Simulation summary

[RPBE] Pt diffusion along the Σ5 (210)[001] symmetric tilt grain boundary in fcc Cu (remark: the same calculation in r2SCAN missed its lab check): energy of the substitutional Pt above the most stable state of Pt there = 0.00 eV, energy of the pair of substitutional Pt and a vacancy on Cu sites above the most stable state of Pt there = 0.38 eV, energy of the Pt interstitial or interstitialcy above the most stable state of Pt there = 0.26 eV